{"formula": "Sr6Te5", "sg": "C2/m", "xc": "r²SCAN+rVV10 shifted to the HSE06 gap", "refractive index along the b axis at 589 nm": 1.95, "refractive index (589 nm, 31° from c)": 2.16, "index of refraction at 12° to the a-axis for a wavelength of 589 nm": 2.45}
{"formula": "Ti5SiSb2", "sg": "I4/mcm", "xc": "r2SCAN", "d_NN(Si–Si) [Å]": 2.55, "d_NN(Ti–Ti) [Å]": 2.55, "shortest Ti–Si bond length [Å]": 2.63, "shortest Ti–Sb bond length [Å]": 2.73}
{"formula": "VNiO4", "sg": "C2/m", "xc": "r²SCAN+U", "44 component of the elastic stiffness tensor in Voigt notation [GPa]": 45.5, "55 component of the elastic stiffness tensor in Voigt notation [GPa]": 58.0, "66 component of the elastic stiffness tensor in Voigt notation [GPa]": 62.9, "15 component of the elastic stiffness tensor in Voigt notation [GPa]": 3.5, "25 component of the elastic stiffness tensor in Voigt notation [GPa]": -7.8, "35 component of the elastic stiffness tensor in Voigt notation [GPa]": 0.1}
{"formula": "SnCdRb2O4", "sg": "I-4", "xc": "r2SCAN", "formation energy relative to the convex hull [meV/atom]": 47, "atomisation energy per atom [eV atom⁻¹]": 3.73, "ρ [g/cc]": 4.99, "E_form (SOC) [eV atom⁻¹]": -1.581}
{"formula": "AuInGa3", "sg": "P21/m", "xc": "r2SCAN", "average Bader volume per Au atom [Å^3]": 24.5, "average Bader volume per In atom [Å^3]": 24.2, "average Bader volume per Ga atom [Å^3]": 17.7}
{"formula": "Fe2Mo2Y", "sg": "I4/mmm", "xc": "r2SCAN", "principal EFG component V_zz at the Y site [×10²¹ V/m²]": 0.46, "electric field gradient asymmetry η at the yttrium nucleus": 0.00, "principal EFG component V_zz at the Mo site [×10²¹ V/m²]": 7.66, "electric field gradient asymmetry η at the molybdenum nucleus": 0.00, "magnitude of the Mo quadrupole coupling constant [MHz]": 4.07, "highest zero-field quadrupole resonance frequency of the Mo nuclei [MHz]": 1.22}
{"formula": "Cu2(SeO3)2·H2O", "sg": "P2_1/c", "xc": "HSE06", "calculated electronic band gap [eV]": 3.7}
{"formula": "MnH2F6", "sg": "C2/c", "xc": "r²SCAN+U+rVV10", "formation enthalpy [eV atom⁻¹]": -2.1}
{"formula": "UTlK2Br8", "sg": "P2/m", "xc": "r²SCAN+U", "formation energy relative to the convex hull [meV/atom]": 89, "ρ [g/cc]": 4.08}
{"formula": "Ag3PtF7", "sg": "Cm", "xc": "r2SCAN", "conduction-band density-of-states effective mass [m₀]": 0.64, "electron effective density of states (Nc) at 300 K [cm^-3]": 1.3e+19, "energy distance from the lowest conduction band to the next [eV]": 0.50, "hole mass [m₀]": 8.2, "density of states effective mass of holes [m₀]": 17, "effective density of states at the valence band edge at 300 K [cm^-3]": 1.7e+21}
{"formula": "NdFr3Sb2O6", "sg": "P-3m1", "xc": "r2SCAN", "remark": "4f levels left out", "calculated electronic band gap [eV]": 3.3}
{"formula": "Sr4Pt9Al13", "sg": "P-6m2", "xc": "r2SCAN", "bandwidth of hyperbolic dispersion [eV]": 0.00, "mean imaginary part of the interband dielectric function from 800 to 2500 nm": 46}
{"formula": "ZnCu2O4", "sg": "I4_1/a", "xc": "r2SCAN", "rigidity modulus [GPa]": 48.3, "modulus of elasticity [GPa]": 132, "Poisson ratio": 0.37, "ρ [g/cc]": 5.97, "modulus of hydrostatic compression [GPa]": 155, "elastic anisotropy index Aᵁ": 1.0}
{"formula": "CuPtNiSc", "sg": "Pmmm", "xc": "r2SCAN", "11 component of the elastic stiffness tensor in Voigt notation [GPa]": 252, "12 component of the elastic stiffness tensor in Voigt notation [GPa]": 124, "13 component of the elastic stiffness tensor in Voigt notation [GPa]": 137, "22 component of the elastic stiffness tensor in Voigt notation [GPa]": 227, "23 component of the elastic stiffness tensor in Voigt notation [GPa]": 134, "33 component of the elastic stiffness tensor in Voigt notation [GPa]": 241}
{"formula": "EuPbF7", "sg": "P2_1", "xc": "HSE06", "calculated electronic band gap [eV]": 5.0}
{"formula": "Al2AuRh", "sg": "Cm", "xc": "r2SCAN", "mean atoms-in-molecules (AIM) charge on Rh [e]": -1.93, "mean atoms-in-molecules (AIM) charge on Au [e]": -1.92, "mean atoms-in-molecules (AIM) charge on Al [e]": 1.92}
{"formula": "Ga3Pt4YCa2", "sg": "P-4m2", "xc": "r2SCAN", "absorption cross section per unit volume of a small sphere in water from 400 to 700 nm [μm²/μm³]": 23, "absorption cross section per unit volume of a small sphere in water from 700 to 1350 nm [μm²/μm³]": 6.0}
{"formula": "PtRuV2", "sg": "C2/m", "case": "99Ru nuclear gamma resonance (NGR) spectrum", "xc": "r2SCAN", "isomer shift at Ru nuclei with respect to a metallic Ru absorber [mm/s]": -0.01, "e²qQ for Ru [mm/s]": -0.17, "principal EFG component V_zz at the Ru site [×10²¹ V/m²]": -2.17, "electric field gradient asymmetry η at the ruthenium nucleus": 0.29}
{"formula": "C17H15NO4", "sg": "P1", "xc": "r²SCAN+rVV10", "principal EFG component V_zz at the N site [×10²¹ V/m²]": -2.61, "electric field gradient asymmetry η at the nitrogen nucleus": 0.14, "magnitude of the N quadrupole coupling constant [MHz]": 1.29, "highest zero-field quadrupole resonance frequency of the N nuclei [MHz]": 1.01}
{"formula": "Cu4RhSc5", "sg": "P4/mmm", "xc": "r2SCAN", "volume per atom [Å³ per atom]": 17}
{"formula": "LiRbS", "sg": "P4/nmm", "xc": "r2SCAN", "rubidium 4p occupation number per atom": 6.0, "band center ε_4p − E_VBM of occupied Rb states [eV]": -10.74, "sulfur 3p occupation number per atom": 5.4, "band center ε_3p − E_VBM of occupied S states [eV]": -0.91}
{"formula": "AlBa2TeO6", "sg": "R-3m", "xc": "HSE06", "calculated direct band gap [eV]": 4.06, "calculated E_gap with SO coupling [eV]": 3.58, "calculated smallest same-k valence-to-conduction gap with SOC [eV]": 4.03}
{"formula": "Al3Zn3Sc2", "sg": "Amm2", "xc": "r2SCAN", "11 component of the elastic stiffness tensor in Voigt notation [GPa]": 141, "12 component of the elastic stiffness tensor in Voigt notation [GPa]": 62.3, "13 component of the elastic stiffness tensor in Voigt notation [GPa]": 58.0, "22 component of the elastic stiffness tensor in Voigt notation [GPa]": 153, "23 component of the elastic stiffness tensor in Voigt notation [GPa]": 54.8, "33 component of the elastic stiffness tensor in Voigt notation [GPa]": 150}
{"formula": "CaTl3Rb3Cl8", "sg": "R-3m", "xc": "r²SCAN+rVV10", "conduction-band density-of-states effective mass [m₀]": 0.73, "electron effective density of states (Nc) at 300 K [cm^-3]": 1.6e+19, "energy distance from the lowest conduction band to the next [eV]": 0.22, "hole mass [m₀]": 2.1, "density of states effective mass of holes [m₀]": 6.6, "effective density of states at the valence band edge at 300 K [cm^-3]": 4.2e+20}